Simulation summary

Ge2O6Sn(001) surface (space group C2/c, monoclinic), 7.9 Å slab by r²SCAN → mean nearest-neighbour (NN) spacing 1.802 angstrom, slab thickness between the outermost nuclei 6.920 angstrom, shortest interatomic distance 1.727 angstrom